First-principles data

Al4Sb3As (P-43m, No. 215), germanium atom occupying an aluminum lattice site, an ordered alloy, with the pure elements as reservoirs; HSE06 (remark: a lower state may be missing; not checked against measurements); formation energy with Fermi level in mid gap: 1.18 eV; most stable charge with Fermi level in mid gap: 1 e; formation energy with Fermi level at valence band top (charge +1): 0.47 eV; formation energy with Fermi level at valence band top (charge 0): 1.67 eV; formation energy with Fermi level at valence band top (charge -1): 3.09 eV
rhombohedral LaAlO3 (R-3c), interstitial Cu, with the pure elements as reservoirs; HSE06 (remark: a lower state may be missing; not checked against measurements); formation energy with Fermi level in mid gap: 5.35 eV; most stable charge with Fermi level in mid gap: 1 e; formation energy with Fermi level at valence band top (charge +3): -0.26 eV; formation energy with Fermi level at valence band top (charge +2): 0.33 eV; formation energy with Fermi level at valence band top (charge +1): 2.61 eV; formation energy with Fermi level at valence band top (charge 0): 7.72 eV
InAl3P4 (P-43m, No. 215), hafnium atom occupying an aluminum lattice site, an ordered alloy, with the pure elements as reservoirs; rev-vdW-DF2 with HSE06 band edges (remark: not checked against measurements); formation energy with Fermi level in mid gap: 0.79 eV; most stable charge with Fermi level in mid gap: 1 e
Al7BN8 (Cm, No. 8), iron interstitial, an ordered alloy, with the pure elements as reservoirs; r²SCAN with HSE06 band edges (remark: a lower state may be missing; not checked against measurements); formation energy with Fermi level in mid gap: 3.11 eV; most stable charge with Fermi level in mid gap: 1 e
galena (lead(II) sulfide) (Fm-3m, No. 225), tellurium atom occupying a sulfur lattice site, with the pure elements as reservoirs; rev-vdW-DF2 with HSE06 band edges (remark: not checked against measurements); formation energy with Fermi level in mid gap: 0.83 eV; most stable charge with Fermi level in mid gap: 0.00 e
macedonite (PTO), lithium interstitial, with the pure elements as reservoirs; r²SCAN with HSE06 band edges (remark: a lower state may be missing; not checked against measurements); formation energy with Fermi level in mid gap: -1.20 eV; most stable charge with Fermi level in mid gap: 1 e
magnesium aluminate spinel (Fd-3m, No. 227), silicon atom occupying an aluminum lattice site, with the pure elements as reservoirs; HSE06 (remark: a lower state may be missing; not checked against measurements); formation energy with Fermi level in mid gap: 1.16 eV; most stable charge with Fermi level in mid gap: 1 e; formation energy with Fermi level at valence band top (charge +1): -2.43 eV
InAlP2 (P-4m2, No. 115), scandium atom occupying an indium lattice site, with the pure elements as reservoirs; r²SCAN with HSE06 band edges (remark: not checked against measurements); formation energy with Fermi level in mid gap: -1.26 eV; most stable charge with Fermi level in mid gap: 0.00 e